Computed values

Calculations on orthorhombic BiSrLi [Pnma] with r2SCAN + SOC (remark: The undoped crystal's own electrons and holes change the coefficient by 10 μV/K or more up to 10¹⁸ per cm³ at 600 K and up to 10¹⁹ at 900 K, and the second set's often at heavier doping and lower temperature too. Those values hang on the gap, and on giving electrons and holes the same relaxation time. r2SCAN usually makes a gap too narrow. HSE06 gives these bands a gap of 0.50 eV) yield an intrinsic σ/τ along the a axis at 300 K of 0.00039 ×10¹⁸ per Ω m s, an intrinsic σ/τ along the a axis at 600 K of 0.067 ×10¹⁸ per Ω m s, an intrinsic σ/τ along the a axis at 900 K of 0.48 ×10¹⁸ per Ω m s, an undoped electrical conductivity over relaxation time along the b axis at 300 K of 0.00030 ×10¹⁸ per Ω m s, an undoped electrical conductivity over relaxation time along the b axis at 600 K of 0.067 ×10¹⁸ per Ω m s and an undoped electrical conductivity over relaxation time along the b axis at 900 K of 0.55 ×10¹⁸ per Ω m s.
Calculations on triclinic Ag2BaGeSe3S [P1] with HSE06 + SOC yield an intrinsic conductivity normalised by the scattering time τ along the axis of highest σ at 600 K of 7e-05 ×10¹⁸ per Ω m s, an intrinsic conductivity normalised by the scattering time τ along the axis of highest σ at 900 K of 0.0050 ×10¹⁸ per Ω m s, a relaxation-time-normalized conductivity at 600 K (undoped, second-highest principal value) of 6.1e-05 ×10¹⁸ per Ω m s, a relaxation-time-normalized conductivity at 900 K (undoped, second-highest principal value) of 0.0043 ×10¹⁸ per Ω m s, an undoped conductivity-to-relaxation-time ratio in the third most conductive principal direction at 600 K of 4.6e-05 ×10¹⁸ per Ω m s and an undoped conductivity-to-relaxation-time ratio in the third most conductive principal direction at 900 K of 0.0032 ×10¹⁸ per Ω m s.
Calculations on tetragonal Cd2HgMgSe4 [I-42m] with HSE06 + SOC yield a relaxation-time-normalized electrical conductivity of the undoped crystal at 900 K of 0.00050 ×10¹⁸ per Ω m s.
With r2SCAN + SOC, we obtain for triclinic In4Cu3AgTe8 [P1] (remark: The undoped crystal's own electrons and holes change the coefficient by 10 μV/K or more up to 10¹⁸ per cm³ at 600 K and up to 10¹⁹ at 900 K, and the second set's often at heavier doping and lower temperature too. Those values, of which some even have their sign reversed, hang on the gap, and on giving electrons and holes the same relaxation time. r2SCAN usually makes a gap too narrow. HSE06 gives these bands a gap of 0.75 eV) a relaxation-time-normalized electrical conductivity of the undoped crystal at 300 K of 0.0030 ×10¹⁸ per Ω m s, a relaxation-time-normalized electrical conductivity of the undoped crystal at 600 K of 0.14 ×10¹⁸ per Ω m s and a relaxation-time-normalized electrical conductivity of the undoped crystal at 900 K of 0.58 ×10¹⁸ per Ω m s.